* Ba5V5O14 [C2/m]: PBEsol+U (remark: has imaginary modes) ε_inf 10.1, refr. index 3.18, linear birefringence 0.445, below-bandgap Fresnel reflectance 0.272, electronic polarizability αe 61.5 Å³ per formula unit, highest infrared-active longitudinal optical mode frequency 906 1/cm
* HgZnS₂ [Pmn2₁]: DFT-HSE06 ε_inf 6.24, refr. index 2.50, linear birefringence 0.058, below-bandgap Fresnel reflectance 0.183, electronic polarizability αe 13.7 Å³ per formula unit
* In2Se5 [C2/m]: DFT-HSE06 ε_inf 9.16, refr. index 3.03, linear birefringence 1.113, below-bandgap Fresnel reflectance 0.253, electronic polarizability αe 33.3 Å³ per formula unit
* Zn₂TiF₈ [C2/m]: DFT-r2SCAN ε_inf 2.63, ε_ionic 8.23, refr. index 1.62, linear birefringence 0.069, below-bandgap Fresnel reflectance 0.056, electronic polarizability αe 10.9 Å³ per formula unit
* MoSeCl₃ [C2/c]: DFT-HSE06 ε_inf 4.59, refr. index 2.14, linear birefringence 0.342, below-bandgap Fresnel reflectance 0.132, electronic polarizability αe 16.1 Å³ per formula unit
* SrHgAs₂O₇ [P1̄]: DFT-r2SCAN ε_inf 3.53, ε_ionic 7.37, refr. index 1.88, linear birefringence 0.083, below-bandgap Fresnel reflectance 0.093, electronic polarizability αe 16.9 Å³ per formula unit
* SrAu₂GeSe₂S₂ [C2]: DFT-HSE06 ε_inf 6.31, refr. index 2.51, linear birefringence 0.321, below-bandgap Fresnel reflectance 0.185, electronic polarizability αe 30.7 Å³ per formula unit
* SrCr2(P2O7)2 [P-1]: r²SCAN+U and HSE06 ε_inf 2.94, ε_ionic 5.47, refr. index 1.72, linear birefringence 0.039, below-bandgap Fresnel reflectance 0.069, electronic polarizability αe 23.5 Å³ per formula unit
* Na₂BaTi₂Si₄O₁₄ [Ima2]: DFT-HSE06 ε_inf 2.96, refr. index 1.72, linear birefringence 0.042, below-bandgap Fresnel reflectance 0.070, electronic polarizability αe 27.7 Å³ per formula unit; vs lab value: refractive index 1.732 (batisite, at 589 nm, middle principal value)
* Ba₈Bi₄O₁₇ [P1]: DFT-HSE06 ε_inf 4.41, refr. index 2.10, linear birefringence 0.104, below-bandgap Fresnel reflectance 0.126, electronic polarizability αe 67.4 Å³ per formula unit
* Cr₄OF₁₁ [P1]: DFT-HSE06 ε_inf 2.97, refr. index 1.72, linear birefringence 0.243, below-bandgap Fresnel reflectance 0.070, electronic polarizability αe 17.3 Å³ per formula unit
* Ca₃Ga₂N₄ [C2/c]: DFT-HSE06 ε_inf 5.32, refr. index 2.31, linear birefringence 0.088, below-bandgap Fresnel reflectance 0.156, electronic polarizability αe 17.3 Å³ per formula unit
* Cs₃LaI₆ [P4₂/m]: r²SCAN and r²SCAN+rVV10 ε_inf 3.40, ε_ionic 4.64, refr. index 1.84, linear birefringence 0.009, below-bandgap Fresnel reflectance 0.088, electronic polarizability αe 51.0 Å³ per formula unit
* MnS₂O₆F₂ [P3̄]: DFT-HSE06 ε_inf 2.23, refr. index 1.49, linear birefringence 0.063, below-bandgap Fresnel reflectance 0.039, electronic polarizability αe 10.5 Å³ per formula unit
* HfGeO4 [I41/a]: DFT-r2SCAN ε_inf 4.34, ε_ionic 11.8, refr. index 2.08, linear birefringence 0.059, below-bandgap Fresnel reflectance 0.123, electronic polarizability αe 7.79 Å³ per formula unit
* AgBiMo₂O₈ [I4̄m2]: DFT-r2SCAN (remark: has imaginary modes) ε_inf 4.52, refr. index 2.13, linear birefringence 0.195, below-bandgap Fresnel reflectance 0.130, electronic polarizability αe 23.8 Å³ per formula unit, highest infrared-active longitudinal optical mode frequency 911 1/cm
* TlTmSe2 [R-3m]: DFT-HSE06 ε_inf 7.25, refr. index 2.69, linear birefringence 0.162, below-bandgap Fresnel reflectance 0.210, electronic polarizability αe 17.9 Å³ per formula unit
* MnVSb₂O₈ [Cmmm]: DFT-HSE06 ε_inf 4.45, refr. index 2.11, linear birefringence 0.247, below-bandgap Fresnel reflectance 0.127, electronic polarizability αe 17.1 Å³ per formula unit
* CaLa₂Te₄ [I4̄2d]: r²SCAN and r²SCAN+rVV10 ε_inf 9.63, ε_ionic 11.7, refr. index 3.10, linear birefringence 0.020, below-bandgap Fresnel reflectance 0.263, electronic polarizability αe 39.7 Å³ per formula unit
* CeHf₇O₁₆ [P1̄]: DFT-HSE06 ε_inf 4.40, refr. index 2.10, linear birefringence 0.069, below-bandgap Fresnel reflectance 0.126, electronic polarizability αe 36.3 Å³ per formula unit
* SrV₂O₆ [C222]: DFT-HSE06 ε_inf 3.48, refr. index 1.86, linear birefringence 0.080, below-bandgap Fresnel reflectance 0.091, electronic polarizability αe 14.0 Å³ per formula unit
* EuH₂ [Pnma]: DFT-HSE06 ε_inf 5.30, refr. index 2.30, linear birefringence 0.091, below-bandgap Fresnel reflectance 0.156, electronic polarizability αe 5.64 Å³ per formula unit
* SrIn2S4 [Fddd]: r²SCAN and r²SCAN+rVV10 ε_inf 5.16, ε_ionic 4.57, refr. index 2.27, linear birefringence 0.268, below-bandgap Fresnel reflectance 0.151, electronic polarizability αe 25.0 Å³ per formula unit
* K₂FeP₂O₇ [P4̄2₁m]: r²SCAN+U and HSE06 ε_inf 2.36, ε_ionic 3.23, refr. index 1.54, linear birefringence 0.050, below-bandgap Fresnel reflectance 0.045, electronic polarizability αe 13.5 Å³ per formula unit